First-principles data

Formula  Space group  System  Functional  Remark  Result
In<sub>4</sub>GeS<sub>3</sub>  Pmmn, orthorhombic  -  SevenNet-l3i5 (machine-learned potential)  doubtful: it relaxed to a cell whose proportions differ from the given one's by over 8%  formation energy -0.32 eV/atom
lithium orthotantalate (Li<sub>3</sub>TaO<sub>4</sub>)  P2/c, monoclinic  Pt replacing Li (site 3 of 3), 1 in every 12 substituted  PBEsol  -  net spin moment of the cell 0.998 μB; largest spin moment on one atom 0.585 μB
antarcticite (CaH<sub>12</sub>O<sub>6</sub>Cl<sub>2</sub>)  -  neutral H self-interstitial, 42-atom cell, μ<sub>i</sub> = μ<sub>i</sub>(pure element)  LDA  doubtful: it includes the strain energy of another functional's geometry  formation energy 3.40 eV
Mo<sub>5</sub>Ta<sub>4</sub>Ti (1 1 0) surface  P4/mmm, tetragonal  t<sub>film</sub> = 9.0 Å  BEEF-vdW  -  density of states within about 0.2 eV of the Fermi level 0.947 states/eV per atom